{"compound": "MgYCu4", "space_group": "F-43m", "method": "LDA", "average DOS within approximately ±0.4 eV of the Fermi level [states/eV per atom]": 0.443}
{"compound": "La₄Y₂O₉", "space_group": "#1", "system": "O-site S (S(O)) (site 8 of 9), 1/18 substitution", "method": "HSE06", "average distance from the dopant site to its 4 nearest neighbors [Å]": 2.873, "change in average atomic volume [%]": 5.992}
{"compound": "Mg₂Zn₃S₂Te₃(11-20) surface", "space_group": "#160", "system": "thickness t = 8.4 Å", "method": "r2SCAN", "valence band maximum below the vacuum level [eV]": 5.82}
{"compound": "beta-TaNO", "space_group": "P21/c", "system": "Lu substituting for Ta, 25% Lu", "method": "r2SCAN+rVV10", "remark": "doubtful", "total spin magnetic moment of the cell [μB]": 0.400, "largest on-site spin moment [μB]": 0.163}
{"compound": "Mg₂CdZn₃S₆", "space_group": "#157", "method": "mTASK", "average electron effective mass [m₀]": 0.27}
{"compound": "VW₇Mo₄Pd₄", "space_group": "#107", "method": "HSE06", "V/N [Å3/atom]": 15.2}
{"compound": "Mg₂La₃Pt₂AuIn", "space_group": "#38", "method": "r2SCAN", "average DOS within approximately ±0.2 eV of the Fermi level [states/eV per atom]": 0.675}
{"compound": "MnP-type FeAs(001) surface", "system": "thickness t = 5.9 Å", "method": "HSEsol", "remark": "not the ground state; doubtful: it includes the strain energy of another functional's geometry", "surface energy per unit area [J/m^2]": 0.65}
{"compound": "Sc₂IrBiO₈", "space_group": "#65", "method": "optB88-vdW", "remark": "not the ground state; doubtful: the moment doesn't fit the electron count, so bands are partly filled on this k-mesh", "largest on-site spin moment [μB]": 0.887}
{"compound": "Mo3Rh", "space_group": "Pm-3n", "method": "SevenNet-0 (machine-learned potential)", "GH [GPa]": 71.50, "polycrystalline Young's modulus (Hill) [GPa]": 197.7, "elastic stiffness coefficient c11 [GPa]": 453.3, "elastic stiffness coefficient c12 [GPa]": 193.7, "elastic stiffness coefficient c44 [GPa]": 46.87, "Poisson's ratio (Voigt–Reuss–Hill average)": 0.382}
{"compound": "GeSi5", "space_group": "R32", "system": "(10-11) surface, 11.1 Å film, hydrogen-capped", "method": "PBEsol", "surface energy referenced to the bulk and molecular H₂ [J/m^2]": 0.298}
{"compound": "Zr₈Au", "space_group": "#139", "method": "PET-OMAD-S (machine-learned potential)", "remark": "doubtful: it relaxed to a cell whose proportions differ from the given one's by over 8%", "V/N [Å3/atom]": 21.2}
{"compound": "Bi₂Te₃", "system": "neutral Bi monovacancy (V(Bi)) (6-fold site) in a sheet, supercell of 30 atoms", "method": "BLYP", "remark": "doubtful", "WF [eV]": 3.73}
{"compound": "Zr₂PdSi₂(100) surface", "space_group": "#71", "system": "thickness t = 3.8 Å", "method": "LDA", "WF [eV]": 3.76}
{"compound": "Cd3ZnTe4", "space_group": "Pm", "system": "neutral Cd-on-Zn antisite, 32-atom cell, from the pure elements", "method": "PBEsol", "E_form [eV]": -0.03}
{"compound": "Na₂Tl₃Br₅", "system": "(100) film, around 13 Å in thickness, indices relative to the ordered structure's axes", "method": "LDA", "valence band maximum below the vacuum level [eV]": 5.84}
{"compound": "ScMn2C2", "space_group": "Fddd", "method": "HSE06", "calculated band-gap energy [eV]": 0.00}
{"compound": "CrSi2-type VGe₂", "method": "PET-OMat-S (machine-learned potential)", "E_f [eV atom⁻¹]": -0.16}
{"compound": "Ba₃MgGe₂(100) surface", "space_group": "#72", "system": "thickness t = 11.5 Å", "method": "HSE06", "remark": "doubtful: it includes the strain energy of another functional's geometry", "surface energy per unit area [J/m^2]": 0.66}
{"compound": "ZnSi₂O₅(001) surface", "space_group": "#63", "system": "thickness t = 14.6 Å", "method": "HSE06", "valence band maximum below the vacuum level [eV]": 8.55}
{"compound": "CaZnGe(10-10) surface", "space_group": "#189", "system": "thickness t = 6.0 Å", "method": "LDA", "average DOS within approximately ±0.2 eV of the Fermi level [states/eV per atom]": 0.756}
{"compound": "Zn₂In₃(101) surface", "space_group": "#127", "system": "thickness t = 12.6 Å", "method": "PBEsol", "remark": "doubtful", "average DOS within approximately ±0.2 eV of the Fermi level [states/eV per atom]": 0.435}
{"compound": "Nb2WSi6", "space_group": "C222", "method": "PBEsol", "average DOS within approximately ±0.4 eV of the Fermi level [states/eV per atom]": 0.312, "GH [GPa]": 155.8, "polycrystalline Young's modulus (Hill) [GPa]": 371.7, "Poisson's ratio (Voigt–Reuss–Hill average)": 0.193}
{"compound": "Hf2PdGe2", "space_group": "P4/mbm", "method": "r2SCAN", "calculated band-gap energy [eV]": 0.00}